Calculated properties

bcc indium, relaxed from I4/mmm | LDA (VWN) | DOS near E$_F$ (about ±0.2 eV): 0.473 states/eV per atom | mean carrier speed at the Fermi energy: 14.32 10⁵ m/s
ZrHf$_4$N$_5$ (I4/mmm), biaxially strained by -2% in the (001) plane | DFT (r2SCAN) | DOS near E$_F$ (about ±0.2 eV): 0.279 states/eV per atom | average in-plane normal stress (+ tensile, − compressive): -15.37 GPa
TiCuPt$_2$ (P4/mmm), under an applied pressure of 16 GPa | DFT (LDA) | DOS near E$_F$ (about ±0.2 eV): 0.967 states/eV per atom | mean carrier speed at the Fermi energy: 2.500 10⁵ m/s
Nb$_3$Ta$_2$CN$_4$ (Cm) | DFT (PBE) | DOS near E$_F$ (about ±0.2 eV): 0.321 states/eV per atom